First-principles data

crystal, symmetry, system, method, remark, ionization energy [eV]
SnBiSbTe4, R3m, "isolated sheet, 1 layer", LDA, doubtful, 5.14